First-principles data

clean α-Al₂O₃(0001) surface, surface Al atom (bonded to 3 O, and to O of the adsorbate; 0.3 Å above the adsorbate-free surface's top heavy atom) beside intact adsorbed MoOCl4, adsorbate coverage of 0.73 per nm² by r²SCAN+rVV10 (remark: partly dissociated, with a bond stretched by over 18%; a bond of the surface opens) => distance from Al to its nearest bonded O neighbour 1.71 Å, longest Al–O bond length 1.72 Å, interatomic distance of the Al-O bond (substrate to adsorbate) 1.93 Å